## the reaction RuO2* → RuO* + O* on Ru(0001) precovered with 3.9 O per nm², 1.02 nm² cell
harmonic transition-state theory on optB88-vdW//rev-vdW-DF2 results
remark: the same calculation in rev-vdW-DF2 missed its lab check on clean surfaces' barriers; the layer rearranges into a higher form than its reference, and a lower one may exist; any barrier to entering the layer is left out
log10 of the unblocked reaction probability per gas-surface encounter at 300 °C (no blocking by the layer): 0.0